DFT results

GeTe, sheet
functional: PBE
calculated smallest valence-to-conduction band gap at the same k-point: 0.941 eV

ordered Ge0.5Si0.5CrSe3 [No. 146]
functional: HSE06
net spin moment: 0.60 μ_B/atom

Ti2Sn2S5Te3 [Pm], -1.2% biaxial strain in the (001) plane
functional: LDA
electronic DOS in a window of about ±0.4 eV centered on the Fermi energy: 0.365 states/eV per atom

Mg2AsBr [No. 160]
functional: PET-OMat-S (machine-learned potential)
incompressibility: 21 GPa

InGa5N6 [No. 157], (10-10) biaxial strain, ε = -1%
functional: GFN1-xTB (tight binding)
cell volume per atom: 13.4 A^3/atom

InGaAl2P4 [Pm], +4.5% shear strain between [001] and [100]
functional: PBE0@PBE
calculated bandgap: 2.70 eV

beta-Mg3As2 [P-3m1]
functional: PBEsol
calculated density: 3.521 g/cm³
mean NN distance: 2.665 Å
unit-cell parameter a: 4.259 Å
c: 6.686 Å
average distance from the As site to its 7 nearest neighbors: 2.753 Å
measured: a = 4.264, c = 6.738 Å (La2O3 type); Mg3As2 (phase not stated): density = 3.15 g/cm³ (298 K)

VFe4ZnO8 [Imm2]
functional: r2SCAN
highest spin moment of any atom: 4.050 Bohr magnetons